First-principles data

B2GP-PLYP-D3(BJ)//ωB97X-D3(BJ) predicts that the gas-phase dissociative ionization e⁻ + Pt(acac)2 → Pt(acac) + acac⁺ (rearranged) + 2 e⁻ (acac: acetylacetonato) (remark: not checked against measurements) has a thermodynamic threshold energy at 0 K of 13.35 eV.
ωB97M-V//ωB97X-D3(BJ) gives the gas-phase ion-pair formation e⁻ + Ru(cod)(CO)3 → Ru(CO)3⁻ + cod⁺ + e⁻ (cod: 1,5-cyclooctadiene) (remark: not checked against measurements) a thermodynamic threshold energy at 0 K of 9.46 eV.
r2SCAN-D4//ωB97X-D3(BJ) gives the gas-phase dissociative electron attachment e⁻ + SiMe2(SiMe3) → SiMe(SiMe3)⁻ + CH3 (remark: not checked against measurements) a thermodynamic threshold energy at 0 K of 1.68 eV.
B2GP-PLYP-D3(BJ)//ωB97X-D3(BJ) gives the gas-phase dissociative electron attachment e⁻ + SiMe(vinyl) → Si(vinyl)⁻ + CH3 (remark: not checked against measurements) a thermodynamic threshold energy at 0 K of 2.07 eV.
r2SCAN-D4//ωB97X-D3(BJ) predicts that the gas-phase ion-pair formation e⁻ + B(NHMe)3 → B(NHMe)2⁺ + NHMe⁻ + e⁻ (remark: not checked against measurements) has a thermodynamic threshold energy at 0 K of 9.95 eV.
B2GP-PLYP-D3(BJ)//ωB97X-D3(BJ) predicts that the gas-phase dissociative ionization e⁻ + AlMe2(OH) → AlMe(OH) + CH3⁺ + 2 e⁻ (remark: not checked against measurements) has a thermodynamic threshold energy at 0 K of 13.22 eV.
PBE0-D3(BJ)//ωB97X-D3(BJ) predicts that dissociative electron attachment to gas-phase TaHCl$_{2}$ yielding H⁻ and TaCl$_{2}$ (remark: not checked against measurements; a ground state's spin is unsure) has a thermodynamic threshold energy at 0 K of 2.39 eV.
r2SCAN-D4//ωB97X-D3(BJ) gives the gas-phase dissociative ionization e⁻ + Pt(cod) → Pt⁺ + cod + 2 e⁻ (cod: 1,5-cyclooctadiene) (remark: not checked against measurements; includes a large, rough spin-orbit shift) a thermodynamic threshold energy at 0 K of 11.99 eV.